First-principles data

formula & space group & case & theory & remark & result \\
\hline
Mn2InTaO6 & R3 & - & PBEsol0 & - & theoretical largest energy gap near the Fermi level 4.269 eV; theoretical HOMO-LUMO energy gap ΔEHL 4.269 eV; highest spin magnetic moment among all atomic sites 4.365 Bohr magnetons \\
monoclinic Mo2W2NbS10 & Cm & - & r2SCAN+D3(BJ) & - & E_f -1.08 eV atom⁻¹ \\
wurtz-kesterite SnCoLi2S4 & - & Ni atom occupying a Li lattice site (Ni_Li) (site 2 of 2), 1 in every 8 substituted & HSE06 & - & substitution energy E_sub 1.62 eV \\
BaSr3Se3Te & Immm & - & HSE06 & - & theoretical band-gap energy 2.72 eV \\
ScBiSe3 & R3m & Ti substituting for Sc, 25% Ti & PBEsol+SOC & - & total spin moment ms of the cell 0.901 Bohr magnetons; highest spin magnetic moment among all atomic sites 0.638 Bohr magnetons; highest atom-resolved orbital moment mL in absolute value 0.034 Bohr magnetons \\
trigonal HgNaRbF6 & P312 & neutral F vacancy (V_F), 27 atoms/cell & r2SCAN & doubtful: the average over energy may be far from the value at the Fermi level itself, and can even change the other way & density of states within about 0.4 eV of the Fermi energy 0.514 states/eV per atom \\
Cs7Fe4F15 & P21/c & Ga substituting for Fe (site 1 of 2), 1 in 8 & r2SCAN & - & lattice parameter a 7.897 Å; lattice constant b 11.04 Å; lattice parameter c 11.62 Å; average of the 6 shortest interatomic distances from the doping site 1.911 Å; relative variation of the volume per atom -0.379 % \\
monoclinic Mo3Ti (010) surface & P21/m & 8.8 Å thick film & LDA & doubtful: it includes the strain energy of another functional's geometry & E_surf 3.07 J/m² \\
orthorhombic Pd2Sc2Ge3 (010) surface & Cmcm & 8.8 Å thick film & MVS & - & E_vac − EF 4.63 eV \\
cubic Sn3CaBa4O12 & Im-3m & neutral O vacancy (V_O) (next to 2 Sn), 40 atoms/cell & r2SCAN & - & density of states within about 0.4 eV of the Fermi energy 0.635 states/eV per atom \\
orthorhombic cuprous chromite & Cmcm & - & PBEsol+DMFT & - & maximum long-time d-shell magnetic moment in the paramagnetic phase 2.889 Bohr magnetons; maximum equal-time d-shell moment 3.040 Bohr magnetons \\
WC-type hafnium monosulfide (11-20) surface & - & 8.4 Å thick film & r2SCAN+SOC & - & density of states within about 0.2 eV of the Fermi energy 0.551 states/eV per atom \\
InAl2P3 & P3m1 & neutral P vacancy (site 4 of 6), 48-atom cell & r2SCAN & - & mean outward relaxation of the nearest neighbours around the defect -0.143 Å; largest displacement of a host atom 0.386 Å \\
trigonal SnHfS2Te2 & P3m1 & Bi atom occupying a Te lattice site (Bi_Te) (site 4 of 4), 1 in every 12 substituted & LDA & doubtful: it includes the strain energy of another functional's geometry & substitution energy E_sub 1.45 eV \\
tetragonal Ni2MoSi2 & P4/mbm & neutral Si vacancy (V_Si), 30 atoms/cell & r2SCAN & - & mean outward relaxation of the nearest neighbours around the defect -0.008 Å; largest displacement of a host atom 0.195 Å \\
rhombohedral Bi4Pd4Te3Se & R3 & - & r2SCAN & - & E_f -0.36 eV atom⁻¹ \\
orthorhombic MoTa2N3 & Pmc21 & neutral N vacancy (V_N) (next to 2 Mo and 3 Ta), 24 atoms/cell & HISS & - & density of states within about 0.4 eV of the Fermi energy 0.244 states/eV per atom \\
orthorhombic ordered HgSe0.5Te0.5 (100) surface & Pmn21 & 4.5 Å thick film & r2SCAN & - & conduction band minimum below the vacuum level 3.91 eV \\
Ga4P2AsSb & P-4m2 & neutral As-on-Ga antisite (next to 2 P and 2 Sb), 32-atom cell, from the pure elements & LDA & doubtful: it includes the strain energy of another functional's geometry & E_f 1.75 eV \\
tetragonal ordered Hf0.5Ti0.5Zn & P4/mmm & W atom occupying a Ti lattice site (W_Ti), 1 in every 8 substituted & r2SCAN+SOC & doubtful: it includes the strain energy of another functional's geometry & substitution energy E_sub 1.87 eV \\
Sc6GeAs2Te3 & P-1 & neutral Te-on-Sc antisite (next to 1 As, 2 Ge and 3 Te), 36-atom cell, from the pure elements & r2SCAN & - & E_f 3.57 eV \\
monoclinic InSc3Y4N8 & P2/m & neutral Sc vacancy (V_Sc) (site 1 of 2), 32 atoms/cell & AM05 & doubtful: the moment doesn't fit the electron count, so bands are partly filled on this k-mesh & total spin moment ms of the cell 2.162 Bohr magnetons; highest spin magnetic moment among all atomic sites 0.199 Bohr magnetons \\
monoclinic Au3Ag2MgCa & C2 & - & LDA & - & theoretical band-gap energy 0.00 eV \\
ScFe12 & Immm & neutral Fe vacancy (site 2 of 3), 26-atom cell, Fe-rich & vdW-DF2 & doubtful: it includes the strain energy of another functional's geometry & E_f 1.41 eV \\